Simulation summary

When a (111) film of LiCd (about 8 Å thick, with Zn for the outermost Cd) is calculated with DFT (PBEsol) (remark: doubtful), the vertical height h between the lowest and highest atoms is 6.753 Å and the separation between a replacement atom and the closest atom in the rest of the thin film is 2.737 Å.
We ran DFT (r2SCAN) on Sb(S) in a sheet of GeS (25% Sb) and found that its vertical height h between the lowest and highest atoms is 3.110 Å, its average distance from the dopant site to its 3 nearest neighbors is 2.854 Å and its areal strain based on area per atom is -3.844 %.
We ran DFT (PBE) on a neutral Se vacancy in a sheet of TaSe2 (36-atom cell) and found that its vertical height h between the lowest and highest atoms is 3.696 Å, its average outward breathing displacement of the defect's nearest neighbours is 0.460 Å and its largest host-atom relaxation distance is 0.492 Å.
When Cr(W) in a sheet of MoWSe4 (12.5% Cr) is calculated with DFT (PBEsol) (remark: doubtful), the vertical height h between the lowest and highest atoms is 3.348 Å, the average distance from the dopant site to its 6 nearest neighbors is 2.429 Å and the areal strain based on area per atom is -0.366 %.
We ran DFT (PBE) on a slab model of the (111) surface of SrH2 (about 10 Å thick, with Br for the outermost H) and found that its vertical height h between the lowest and highest atoms is 10.43 Å and its separation between a replacement atom and the closest atom in the rest of the thin film is 2.996 Å.
When As(O) in a sheet of SnO (6.25% As) is calculated with DFT-LDA, the vertical height h between the lowest and highest atoms is 3.167 Å, the average distance from the dopant site to its 3 nearest neighbors is 2.700 Å and the areal strain based on area per atom is 5.983 %.
When v(Hf)⁰ in a sheet of Hf2ZrS6 (36-atom cell) is calculated with DFT (PBEsol) (remark: doubtful: the cell's symmetry or starting geometry may have kept it from a lower structure), the vertical height h between the lowest and highest atoms is 2.923 Å, the average outward breathing displacement of the defect's nearest neighbours is -0.095 Å and the largest host-atom relaxation distance is 0.118 Å.
When v(S)⁰ in a sheet of SnS2 (36-atom cell) is calculated with DFT (PBEsol), the vertical height h between the lowest and highest atoms is 3.334 Å, the average outward breathing displacement of the defect's nearest neighbours is 0.090 Å and the largest host-atom relaxation distance is 0.564 Å.
When Bi substituting for Te in a sheet of ZrSeTe (under -2% of biaxial strain in its plane, 25% Bi) is calculated with DFT (PBE), the vertical height h between the lowest and highest atoms is 3.734 Å, the average distance from the dopant site to its 3 nearest neighbors is 3.121 Å and the areal strain based on area per atom is 0.000 %.
When v(Hf)⁰ (6-fold site) in a sheet of Hf3S5Te (27-atom cell) is calculated with DFT (PBE), the vertical height h between the lowest and highest atoms is 3.525 Å and the average outward breathing displacement of the defect's nearest neighbours is 0.318 Å.
We ran DFT (r2SCAN) on Mg(Ti)⁰ in a sheet of MgTiO3 (30-atom cell) and found that its vertical height h between the lowest and highest atoms is 3.040 Å, its average outward breathing displacement of the defect's nearest neighbours is 0.095 Å and its largest host-atom relaxation distance is 0.267 Å.
When P(S) in a sheet of InS (5.56% P) is calculated with DFT (PBEsol), the vertical height h between the lowest and highest atoms is 5.167 Å, the average distance from the dopant site to its 3 nearest neighbors is 2.488 Å and the areal strain based on area per atom is 1.222 %.
When Li(Fe) in a sheet of FeS (5.56% Li) is calculated with DFT-LDA, the vertical height h between the lowest and highest atoms is 2.470 Å, the average distance from the dopant site to its 4 nearest neighbors is 2.241 Å and the areal strain based on area per atom is 0.278 %.
When Ag(Sn) (site 2 of 2) in a sheet of CdSn3O4 (16.7% Ag) is calculated with DFT (PBE), the vertical height h between the lowest and highest atoms is 2.426 Å, the average distance from the dopant site to its 4 nearest neighbors is 2.448 Å and the areal strain based on area per atom is 5.007 %.
We ran DFT (PBEsol) on Sn(In) (site 3 of 3) in a sheet of In3GaSe4 (16.7% Sn) and found that its vertical height h between the lowest and highest atoms is 5.412 Å, its average distance from the dopant site to its 4 nearest neighbors is 2.737 Å and its areal strain based on area per atom is 1.139 %.
We ran DFT (PBE) on v(Nb)⁰ in a sheet of NbS2 (36-atom cell) and found that its vertical height h between the lowest and highest atoms is 3.325 Å, its average outward breathing displacement of the defect's nearest neighbours is 0.196 Å and its largest host-atom relaxation distance is 0.198 Å.
When a neutral Se vacancy (site 2 of 3) in a sheet of Bi2Sb2Se3Te3 (20-atom cell) is calculated with DFT (PBEsol), the vertical height h between the lowest and highest atoms is 7.329 Å, the average outward breathing displacement of the defect's nearest neighbours is -0.049 Å and the largest host-atom relaxation distance is 0.103 Å.
When Sb(Sc)⁰ in a sheet of ScSbSeTe2 (35-atom cell) is calculated with DFT (PBEsol), the vertical height h between the lowest and highest atoms is 6.952 Å, the average outward breathing displacement of the defect's nearest neighbours is 0.163 Å and the largest host-atom relaxation distance is 0.171 Å.
We ran DFT (PBEsol) on v(Pt)⁰ in a sheet of PtPdS4 (36-atom cell) and found that its vertical height h between the lowest and highest atoms is 2.917 Å, its average outward breathing displacement of the defect's nearest neighbours is -0.370 Å and its largest host-atom relaxation distance is 1.137 Å.
When Pb(Ga) in a sheet of AlGaTe2 (20% Pb) is calculated with DFT (r2SCAN), the vertical height h between the lowest and highest atoms is 3.799 Å, the average distance from the dopant site to its 4 nearest neighbors is 3.031 Å and the areal strain based on area per atom is 2.885 %.
We ran DFT (PBEsol) on Br(Se) in a sheet of HfSe2 (12.5% Br) and found that its vertical height h between the lowest and highest atoms is 3.313 Å, its average distance from the dopant site to its 3 nearest neighbors is 2.769 Å and its areal strain based on area per atom is -1.507 %.
When Cl(Se) in a sheet of MoSSe (8.33% Cl) is calculated with DFT (PBE), the vertical height h between the lowest and highest atoms is 3.241 Å, the average distance from the dopant site to its 3 nearest neighbors is 2.505 Å and the areal strain based on area per atom is 0.167 %.
When a slab model of the (110) surface of HfRu (about 11 Å thick, with Li for the outermost Hf) is calculated with DFT (PBEsol) (remark: doubtful), the vertical height h between the lowest and highest atoms is 8.826 Å and the separation between a replacement atom and the closest atom in the rest of the thin film is 2.721 Å.
We ran DFT (PBE) on a neutral Te vacancy (site 4 of 4) in a sheet of Bi2Sb2SeSTe4 (20-atom cell) and found that its vertical height h between the lowest and highest atoms is 7.346 Å, its average outward breathing displacement of the defect's nearest neighbours is -0.076 Å and its largest host-atom relaxation distance is 0.204 Å.